First-principles data

rev-vdW-DF2 run on BP, two-dimensional structure, bilayer, parallel stacking, B above a hollow site finished: interlayer binding energy Eb of the two sheets = 0.296 J m-2
PET-MAD-S 1.6+D3(BJ) (machine-learned potential) run on Bi2S3, two-dimensional structure, 2L, θ = 180°, S atop Bi finished: interlayer binding energy Eb of the two sheets = 0.322 J m-2